With HSE06, we obtain for C on Mg's site in MgZnSe2 [P-4m2] (an ordered alloy) a most positive stable charge state of 2 e and a lowest stable defect charge state of -2 e.
With PBE0-D3(BJ)//ωB97X-D3(BJ), we obtain for the gas-phase ligand exchange SiH3N(CH3)2 + Si(CH3)3(N(CH3)2) → SiH2(N(CH3)2)2 + SiH(CH3)3 (remark: not checked against measurements; part of the path wasn't followed, so the barrier may be higher) a ΔH‡(298 K) relative to separated reactants on the singlet surface of 93.6 kJ/mol.
With HSE06, we obtain for an N atom (bonded to 2 Si at 1.80 to 1.82 Å and 1 Ga at 2.06 Å; 0.0 Å from the defect's centre; 1.2 Å into the amorphous Si3N4 from the interface at the Ga face (0001) of GaN) at an N dangling bond (backed by two Si and one Ga) (charge +1; 1.2 Å into the amorphous Si3N4 from the interface at the Ga face (0001) of GaN) in a stack of Si3N4/GaN stack with interfaces on the polar GaN faces (remark: one small model of the interface; its carriers may lie in a trap of the stack's own) a ground-state N partial charge from intrinsic atomic orbitals of -0.72 e.
Calculations on Si on the La site neighboring Si on the La site in A-La2O3 (charge 0, C1 but nearly Cs symmetry, local vibrational mode: the 4th highest of 6) with r2SCAN (remark: its lab check passed, but had no case like this) yield a harmonic frequency shift Δω of the defect with a ³⁰Si–³⁰Si pair relative to ²⁸Si–²⁸Si of -5.1 1/cm.
With binary-encounter-Bethe (BEB) theory on G0W0 levels//ωB97X-D3(BJ), we obtain for gaseous BMe2(OPh) (name: dimethyl(phenoxy)borane) (remark: not checked against measurements) an electron-impact ionization rate constant (Maxwellian EEDF, T_e = 2 eV) of 6e-16 m³/s, an electron-impact ionization rate constant (Maxwellian EEDF, T_e = 3 eV) of 4.7e-15 m³/s, an electron-impact ionization rate constant (Maxwellian EEDF, T_e = 5 eV) of 3.1e-14 m³/s and an electron-impact ionization rate constant (Maxwellian EEDF, T_e = 10 eV) of 1.6e-13 m³/s.
Calculations on gaseous GeF(hmds) (name: (bis(trimethylsilyl)amido)fluorogermanium) with binary-encounter-Bethe (BEB) theory on Hartree-Fock orbitals with an ωB97M-V threshold (remark: this method missed its lab check) yield a peak electron-impact TICS of 28.6 Å².
Calculations on the band of the bend of OH bonded to two Al (the 2nd highest in wavenumber of 3 such; 2 modes per cell) at the reacting site after the step O-H* + SiMe3(NMe2) → O-SiMe3* + HNMe2 on hydroxylated α-Al2O3(0001), with 15.3 bridging OH per nm² (1.4 nm² cell) with r2SCAN+rVV10 (remark: the product may have lower forms; less sure, as it couples to atoms that were held) yield a relative weight of the specified vibration in the band of 80 %.
With PBEsol ΔSCF on r2SCAN+rVV10 geometries, we obtain for a C atom (bonded to 3 H and C) of intact adsorbed EtSH on bare wurtzite ZnO(10-10) (coverage 0.75 per nm²) (remark: not checked against measurements; at best metastable, as a reacted form is lower) a ΔE_B(C 1s) relative to C bonded to 3 H and C in C2H5SH(g) of -0.30 eV.